Simulation summary

cubic Ag1 Al4 Ni7 Ti4 (space group P-43m) by DFT-PBEsol -> density of states within about 0.4 eV of the Fermi level 0.735 states/eV per atom, highest zone-centre vibration of the computed cell 362.2 cm⁻¹
orthorhombic B2 Fe1 Mn1 W1 (space group Cmmm) by DFT-PBEsol -> density of states within about 0.4 eV of the Fermi level 0.786 states/eV per atom, spin polarisation near the Fermi level -24.48 %, largest spin moment on one atom 1.345 μB, energy of mixing from Mn2FeB2 and W2FeB2 in the P4/mbm structure 23.02 meV/atom
tetragonal Cu4 Ga3 Pt1 Y2 (space group P-4m2), neutral gallium-on-yttrium antisite, 30-atom cell by DFT-PBEsol -> density of states within about 0.4 eV of the Fermi level 0.484 states/eV per atom
RuTlOCl4, S substituting for Cl in a sheet, 1 in 16 by optPBE-vdW -> density of states within about 0.4 eV of the Fermi level 0.406 states/eV per atom
Ca2AuCu3Ge4 (space group P-4m2), neutral Cu-on-Ge antisite (site 3 of 3), 30-atom cell by DFT-PBEsol -> density of states within about 0.4 eV of the Fermi level 0.401 states/eV per atom
tetragonal Mg1 Ru2 Sc3 (space group P4/mmm) by HSE12 -> density of states within about 0.4 eV of the Fermi level 0.424 states/eV per atom
tetragonal Ge1 In4 La3 (space group I4/mcm), neutral indium-on-lanthanum antisite (10-fold site), 32-atom cell by DFT-r2SCAN -> density of states within about 0.4 eV of the Fermi level 0.581 states/eV per atom
L11 PtCu (space group R-3m), tin atom occupying a platinum lattice site, 6.25% Sn by DFT-HSE06 -> density of states within about 0.4 eV of the Fermi level 0.353 states/eV per atom